{"compound": "ZnGaPS", "space_group": "R3m", "method": "HSE06+D3", "mean atomic volume [A^3/atom]": 19.9}
{"compound": "YSc2AsTe3 (001)", "space_group": "P21/m", "method": "DFT (r2SCAN)", "remark": "on (001), O next to Y, H to Te and Y, at a higher saddle than the lowest, with the bond at 1.69 Å", "r2SCAN TS energy for H2O dissociation relative to the gas-phase molecule and clean surface [eV]": 0.145}
{"compound": "LaCoSi", "space_group": "P4/nmm", "method": "r2SCAN+rVV10", "mean atomic volume [A^3/atom]": 19.7}
{"compound": "V2Te2O9", "space_group": "Fdd2", "method": "the study of doping limits (r2SCAN, against HSE06's band edges)", "E_CBM − E_pin for n-type doping [eV]": 0.38}
{"compound": "Sr2TaN3", "space_group": "C2/c", "method": "DFT (r2SCAN)", "mass density [g/cm³]": 6.20, "signed distance to the hull of all other phases (positive above) [meV/atom]": -156, "crystal binding energy relative to isolated atoms [eV per atom]": 5.68}
{"compound": "In4Sn3O12", "space_group": "P-1", "experimental value": "In4Sn3O12 (R-3): optical gap 3.5 eV (rough estimate from transmission spectrum, degenerate n-type sputtered film, optical transmission); In4Sn3O12 (phase not stated): optical gap 3.5 eV (film, 1e+21 carriers per cm³, 298 K, rough value, sputtered at room temperature, degenerate n-type, optical transmission); In4Sn3O12 (rhombohedral, R-3): density 7.303 g/cm³ (calculated X-ray density, X-ray diffraction)", "method": "hybrid DFT (HSE06)", "calculated smallest valence-to-conduction band separation at the same k-point [eV]": 2.86, "calculated E_g (with SOC) [eV]": 2.83, "mass density [g/cm³]": 7.27, "signed distance to the hull of all other phases (positive above) [meV/atom]": 46}
{"compound": "CaZrV2O8", "space_group": "I-4m2", "method": "DFT (r2SCAN)", "E_f(V_O) at the surface [eV]": 3.80}
{"compound": "YAgSe2", "space_group": "P212121", "method": "hybrid DFT (HSE06)", "calculated band gap E_g [eV]": 1.99}
{"compound": "Sc2SiSe", "space_group": "Cmcm", "method": "r2SCAN+rVV10", "net magnetic moment μ [μ_B/atom]": 0.00}
{"compound": "BaPd2As2", "space_group": "I4/mmm", "system": "interstitial hydrogen atom (H(i))", "method": "DFT (r2SCAN)", "binding energy of a single interstitial H atom [eV]": -0.27, "volume change on inserting one H atom [Å3]": 2.3, "change in total magnetic moment of the cell on adding one H atom [μB]": 0.00}
{"compound": "Hf2Te", "space_group": "C2/m", "system": "(001) surface", "method": "DFT (r2SCAN)", "surface energy γ [J/m²]": 0.61}
{"compound": "Al4Si (231)", "space_group": "I4/m", "method": "DFT (r2SCAN)", "surface energy γ [J/m²]": 0.89}
{"compound": "CsAgTe3", "space_group": "C2/c", "method": "DFT (r2SCAN)", "bulk modulus [GPa]": 14}
{"compound": "BiPS4", "space_group": "Ibca", "method": "r2SCAN+rVV10", "formation energy per atom [eV per atom]": -0.39}
{"compound": "pyrochlore Lu2V2O7", "space_group": "Fd-3m", "system": "ion: H, by: interstitial, directions: 3", "method": "a learned potential (on structures that it relaxed and DFT didn't)", "3D migration barrier of interstitial H (machine-learning potential) [eV]": 0.56}
{"compound": "Sc24Al40O95Te", "space_group": "P1", "method": "DFT (r2SCAN)", "mass density [g/cm³]": 3.89, "signed distance to the hull of all other phases (positive above) [meV/atom]": 67, "crystal binding energy relative to isolated atoms [eV per atom]": 6.63}
{"compound": "V2SiO7", "space_group": "Pa-3", "system": "start: r²SCAN", "method": "G₀W₀@r2SCAN", "lowest direct E_g^QP (G0W0 from r2SCAN) [eV]": 4.60, "difference between the direct and fundamental band gaps (G0W0 from r2SCAN) [eV]": 0.00}
{"compound": "ZrHg", "space_group": "P4/mmm", "system": "(211) surface", "method": "r2SCAN+rVV10", "surface energy γ [J/m²]": 1.68}
{"compound": "TlPb2Se3 (010)", "space_group": "Immm", "method": "r2SCAN+rVV10", "work function Φ [eV]": 4.74}
{"compound": "CaPb7", "space_group": "Fm-3m", "method": "DFT (r2SCAN)", "mass density [g/cm³]": 10.11, "signed distance to the hull of all other phases (positive above) [meV/atom]": 19, "crystal binding energy relative to isolated atoms [eV per atom]": 2.91, "electronic density of states at the Fermi level N(E_F) [per eV per atom]": 0.41}
{"compound": "Li5Ni7O12", "space_group": "C2", "method": "DFT (r2SCAN)", "formation energy per atom [eV per atom]": -1.48}
{"compound": "Zr2TaC2", "space_group": "C2/m", "method": "DFT (r2SCAN)", "formation energy per atom [eV per atom]": -0.77}
{"compound": "HfGe2O6", "space_group": "P42/mnm", "method": "HSE06 with spin-orbit coupling where it matters, at 300 K", "electron density-of-states effective mass (HSE06) [m₀]": 0.37}
{"compound": "BaNpO4", "space_group": "Pbcm", "method": "DFT (r2SCAN)", "formation energy per atom [eV per atom]": -3.29}
{"compound": "UAlGe2", "space_group": "P4/mmm", "method": "DFT (r2SCAN)", "formation energy per atom [eV per atom]": -0.35}
{"compound": "ordered AgAlSe1.5S0.5", "space_group": "C2", "method": "hybrid DFT (HSE06)", "calculated band gap E_g [eV]": 2.50}
{"compound": "Ca2MgIn8", "space_group": "P4/mmm", "method": "DFT (r2SCAN)", "G [GPa]": 16, "E-modulus [GPa]": 43}
{"compound": "PdSe2", "space_group": "C2/c", "system": "interstitial lithium atom (Li(i))", "method": "a hydrogen-like model (on r2SCAN's band mass)", "remark": "a hydrogen-like estimate", "donor transition level below the conduction band minimum [eV]": 0.01, "deepest defect energy level (above the VBM or below the CBM, whichever is closer) [eV]": 0.01}
{"compound": "L12 TaIr3 (211)", "space_group": "Pm-3m", "method": "DFT (r2SCAN)", "surface energy γ [J/m²]": 3.43}
{"compound": "MgMnTe2", "space_group": "P-4m2", "method": "hybrid DFT (HSE06)", "calculated band gap E_g [eV]": 3.23}
{"compound": "Zr4C3N", "space_group": "R-3m", "system": "interstitial cobalt atom (Co(i))", "method": "DFT (r2SCAN)", "binding energy of a single interstitial Co atom [eV]": -4.99, "volume change on inserting one Co atom [Å3]": 14.0, "change in total magnetic moment of the cell on adding one Co atom [μB]": 0.00}
{"compound": "Ga4C3", "space_group": "R-3m", "method": "hybrid DFT (HSE06)", "calculated band gap E_g [eV]": 1.10}